| Formula | Case | Functional | Remark | E$_{pot}$ − E$_{pot}$(slab at rest, projectile at ∞) [eV] |
|---|---|---|---|---|
| graphite(0001) surface | one impact of a neutral 14 eV Ar atom, incident at 60° from the normal, on a line that passes 1.80 Å from C at the top and 0.95 Å from C at the top, slab at 0 K, at the moment of the greatest force on the projectile | r2SCAN+rVV10 on r2SCAN geometries | not checked against measurements; one trajectory, not a mean | 2.84 |
| Cl-Si(100)(2×1) with one Si-Cl bond on each dimer atom | one impact of a neutral 50 eV Ar atom, incident along the normal, on a line that passes 0.51 Å from Cl 1.9 Å above the top and 0.27 Å from Si at the top, slab at 0 K, at the moment of the greatest force on the projectile | PBEsol on r2SCAN geometries | not checked against measurements; one trajectory, not a mean | 21.72 |
| clean m-HfO$_2$(-111) | one impact of a neutral 25 eV Ne atom, incident along the normal, aimed at a point 0.1 Å from the highest Hf atom, on a line that passes 1.69 Å from O at the top and 0.10 Å from Hf 0.9 Å below the top, slab at 0 K, at the moment of the greatest force on the projectile | PBEsol on r2SCAN geometries | not checked against measurements; one trajectory, not a mean | 21.84 |
| bare (110) face of W | one impact of a neutral 35 eV Ar atom, incident along the normal, on a line that passes 0.87 Å from W at the top and 0.84 Å from W 2.1 Å below the top, slab at 0 K, at the moment of the greatest force on the projectile | r2SCAN+rVV10 on r2SCAN geometries | not checked against measurements; one trajectory, not a mean | 21.81 |
| bare (110) face of Mo | one impact of a neutral 5 eV F atom, incident along the normal, aimed at a point 0.1 Å from the highest Mo atom, on a line that passes 0.10 Å from Mo at the top and 1.47 Å from Mo 2.1 Å below the top, slab at 0 K, at the moment of the greatest force on the projectile | r2SCAN+rVV10 on r2SCAN geometries | not checked against measurements; one trajectory, not a mean | 4.00 |
| bare (111) face of Pt | one impact of a neutral 4 eV Xe atom, incident at 45° from the normal, on a line that passes 0.88 Å from Pt at the top and 1.29 Å from Pt at the top, slab at 0 K, at the moment of the greatest force on the projectile | r²SCAN | not checked against measurements; one trajectory, not a mean | 1.90 |
| bare Ru(0001) | one impact of a neutral 15 eV Ar atom, incident along the normal, aimed at a point 0.1 Å from the middle of the widest gap between the top atoms, on a line that passes 1.46 Å from Ru at the top and 1.58 Å from Ru at the top, slab at 0 K, at the moment of the greatest force on the projectile | PBEsol on r2SCAN geometries | not checked against measurements; one trajectory, not a mean | 9.85 |
| rearranged form of amorphous SiO2 with F | one impact of a neutral 25 eV Ar atom, incident along the normal, on a line that passes 0.56 Å from F 1.4 Å below the top and 0.92 Å from Si 2.3 Å below the top, slab at 0 K, at the moment of the greatest force on the projectile | r²SCAN | not checked against measurements; one trajectory, not a mean; a learned potential made the glass | 8.56 |
| (100)-oriented Si$_{0.5}$Ge$_{0.5}$ (2×1 surface reconstruction, termination of 1 Cl/dimer atom) | one impact of a neutral 50 eV Ar atom, incident along the normal, aimed at a point 0.1 Å from the middle of the widest gap between the top atoms, on a line that passes 1.85 Å from Ge 1.2 Å below the top and 0.23 Å from Ge 2.5 Å below the top, slab at 0 K, at the moment of the greatest force on the projectile | r²SCAN | not checked against measurements; one trajectory, not a mean | 34.23 |
| bare (111) face of Cu | one impact of a neutral 15 eV Ar atom, incident along the normal, on a line that passes 0.71 Å from Cu at the top and 1.90 Å from Cu at the top, slab at 0 K, at the moment of the greatest force on the projectile | r2SCAN+rVV10 on r2SCAN geometries | not checked against measurements; one trajectory, not a mean | 8.72 |
| one-layer-thick 2D MoS$_2$ | one impact of a neutral 25 eV Ar atom, incident along the normal, on a line that passes 0.98 Å from S at the top and 1.12 Å from Mo 1.6 Å below the top, slab at 0 K, at the moment of the greatest force on the projectile | r²SCAN | not checked against measurements; one trajectory, not a mean | 10.95 |